{"compound": "ordered Ge0.75Si0.25O2", "space_group": "P3221", "system": "absolute temperature 300 K", "method": "r2SCAN meta-GGA", "v_median of heat carriers along the axis of largest κ [km/s]": 2.4, "median lifetime of phonons carrying heat along the best-conducting direction [ps]": 16}